DFT results

The (110) surface of LuZn2 [Imma, orthorhombic] (7.3 Å slab) was studied in PET-OMAD-S (machine-learned potential), where its surface energy γ equals 1.42 J m⁻².
CsRb3Gd4Se8 [R-3m, rhombohedral] was studied in r2SCAN meta-GGA, where its v_L (polycrystal) equals 3.573 km/s, its shear sound speed (polycrystalline) equals 2.071 km/s and its Debye temperature derived from elastic moduli equals 215.7 K.
Pb2CdTe3 [Immm] was studied in DFT (PBEsol), where its shear modulus (VRH average) equals 21.25 GPa, its VRH-averaged elastic modulus E equals 55.42 GPa, its ν_H equals 0.304, its v_L (polycrystal) equals 3.059 km/s, its shear sound speed (polycrystalline) equals 1.624 km/s and its Debye temperature derived from elastic moduli equals 171.6 K.
Within DFT-LDA, a Se(S)^{0} center in Cd2Zn3SSe4 [C2, monoclinic] (cell size N_atoms = 40) is found to have a computed largest gap near E_F of 0.875 eV and a computed energy separation between the highest filled and lowest empty states of 0.875 eV.